{"compound": "B19 TiPt", "space_group": "Pmma", "system": "+3% uniaxial strain along [010]", "method": "WC", "reflectivity R(λ = 589 nm) [%]": 49.77, "n(589 nm)": 3.459, "589 nm extinction coefficient": 2.768, "n(193 nm)": 1.385, "193 nm extinction coefficient": 2.456}
{"compound": "monoclinic Sr2HfSbO6", "space_group": "No. 14", "method": "DFT (PBEsol)", "reflectivity R(λ = 589 nm) [%]": 12.46, "n(589 nm)": 2.091, "589 nm extinction coefficient": 0.026, "n(193 nm)": 2.751, "193 nm extinction coefficient": 1.270}
{"compound": "orthorhombic Ca2GeSe4", "space_group": "No. 65", "system": "constrained to the Ca2SnSe4 lattice", "method": "r2SCAN meta-GGA", "reflectivity R(λ = 589 nm) [%]": 19.05, "n(589 nm)": 2.466, "589 nm extinction coefficient": 0.415, "n(193 nm)": 2.047, "193 nm extinction coefficient": 2.088}
{"compound": "cubic MgTi3C", "space_group": "No. 221", "method": "r2SCAN meta-GGA", "reflectivity R(λ = 589 nm) [%]": 56.99, "n(589 nm)": 3.089, "589 nm extinction coefficient": 3.465, "n(193 nm)": 1.484, "193 nm extinction coefficient": 2.373}
{"compound": "Heusler MnCo2Ge", "system": "(001) in-plane biaxial strain of -1.6%", "method": "r2SCAN meta-GGA", "reflectivity R(λ = 589 nm) [%]": 41.73, "n(589 nm)": 4.114, "589 nm extinction coefficient": 1.444, "n(193 nm)": 1.839, "193 nm extinction coefficient": 1.790}
{"compound": "monoclinic BaO4", "space_group": "No. 10", "method": "r2SCAN+rVV10", "reflectivity R(λ = 589 nm) [%]": 57.31, "n(589 nm)": 0.193, "589 nm extinction coefficient": 0.620, "n(193 nm)": 1.730, "193 nm extinction coefficient": 0.520}
{"compound": "Au6Al", "space_group": "R-3", "system": "at 20 GPa", "method": "r2SCAN meta-GGA", "reflectivity R(λ = 589 nm) [%]": 79.19, "589 nm extinction coefficient": 3.645, "193 nm extinction coefficient": 1.424}
{"compound": "cubic ordered Cu2Zn0.5Cd0.5O4", "space_group": "No. 216", "method": "DFT (PBEsol)", "reflectivity R(λ = 589 nm) [%]": 45.19, "n(589 nm)": 2.511, "589 nm extinction coefficient": 2.449, "n(193 nm)": 1.153, "193 nm extinction coefficient": 0.445}
{"compound": "monoclinic Pd4Cu5", "space_group": "No. 12", "method": "r2SCAN meta-GGA", "reflectivity R(λ = 589 nm) [%]": 63.70, "n(589 nm)": 2.221, "589 nm extinction coefficient": 3.755, "n(193 nm)": 0.999, "193 nm extinction coefficient": 1.621}
{"compound": "orthorhombic KCO2H", "space_group": "No. 63", "system": "(100) in-plane biaxial strain of -1%", "method": "r2SCANh", "reflectivity R(λ = 589 nm) [%]": 4.304, "n(589 nm)": 1.524, "589 nm extinction coefficient": 0.000, "n(193 nm)": 1.775, "193 nm extinction coefficient": 0.009}
{"compound": "orthorhombic Mg2TeO5", "space_group": "No. 63", "method": "r2SCAN meta-GGA", "reflectivity R(λ = 589 nm) [%]": 8.377, "589 nm extinction coefficient": 0.000, "193 nm extinction coefficient": 0.314}
{"compound": "tetragonal Mn3AuN", "space_group": "No. 115", "system": "+3% biaxial strain in (110), no Poisson relaxation", "method": "DFT (PBEsol)", "reflectivity R(λ = 589 nm) [%]": 52.44, "n(589 nm)": 3.444, "589 nm extinction coefficient": 3.035, "n(193 nm)": 1.356, "193 nm extinction coefficient": 2.173}
{"compound": "rhombohedral ordered Cd0.8Zn0.2O", "space_group": "No. 160", "system": "under 8 GPa pressure", "method": "DFT (PBEsol)", "reflectivity R(λ = 589 nm) [%]": 15.12, "n(589 nm)": 2.049, "589 nm extinction coefficient": 0.600, "n(193 nm)": 1.936, "193 nm extinction coefficient": 0.655}
{"compound": "orthorhombic VS2 (vanadium(IV) sulfide)", "space_group": "No. 42", "method": "rev-vdW-DF2", "reflectivity R(λ = 589 nm) [%]": 45.29, "n(589 nm)": 3.444, "589 nm extinction coefficient": 2.331, "n(193 nm)": 1.086, "193 nm extinction coefficient": 1.792}
{"compound": "hexagonal CSe2 (carbon diselenide)", "space_group": "No. 194", "method": "rev-vdW-DF2", "reflectivity R(λ = 589 nm) [%]": 48.40, "n(589 nm)": 3.708, "589 nm extinction coefficient": 2.565, "n(193 nm)": 0.591, "193 nm extinction coefficient": 2.345}
{"compound": "trigonal ordered In0.25Ga0.75P0.25Sb0.75", "space_group": "No. 156", "method": "r2SCAN-L", "reflectivity R(λ = 589 nm) [%]": 40.74, "n(589 nm)": 4.369, "589 nm extinction coefficient": 0.815, "n(193 nm)": 0.826, "193 nm extinction coefficient": 2.290}